Simulation summary

rev-vdW-DF2 gives the reaction AlH2(N(CH3)3)* → AlH2* + N(CH3)3* on Al-terminated γ-TiAl(110) an Al-N separation at the saddle point for the dissociating bond of 3.04 angstrom, a transition-state imaginary-mode wavenumber with immobile slab atoms, sign dropped of 46 cm⁻¹, a transition-state net Bader charge of the adsorbate of -0.62 e and a ZPE difference between transition state and initial state of -0.05 eV.

rev-vdW-DF2 predicts that the reaction Al(N(CH3)2)(Me-amd)* → Al(Me-amd)* + N(CH3)2* on Al/Co-terminated CoAl(110) (Me-amd: N,N'-dimethylacetamidinate) has an Al-N separation at the saddle point for the dissociating bond of 2.41 angstrom, a transition-state imaginary-mode wavenumber with immobile slab atoms, sign dropped of 155 cm⁻¹, a transition-state net Bader charge of the adsorbate of 0.27 e and a ZPE difference between transition state and initial state of -0.05 eV.

rev-vdW-DF2 gives the reaction AlH(Me-amd)* → AlH* + Me-amd* on Ni(111) (Me-amd: N,N'-dimethylacetamidinate) an Al-N separation at the saddle point for the dissociating bond of 3.53 angstrom, a transition-state imaginary-mode wavenumber with immobile slab atoms, sign dropped of 49 cm⁻¹, a transition-state net Bader charge of the adsorbate of 0.67 e and a ZPE difference between transition state and initial state of -0.02 eV.

rev-vdW-DF2 predicts that *Al(N(CH3)2)3F → *Al(N(CH3)2)2F + *N(CH3)2 on RuAl(100) (Al-terminated) has an Al-N separation at the saddle point for the dissociating bond of 2.81 angstrom, a transition-state imaginary-mode wavenumber with immobile slab atoms, sign dropped of 53 cm⁻¹, a transition-state net Bader charge of the adsorbate of -1.47 e and a ZPE difference between transition state and initial state of -0.07 eV.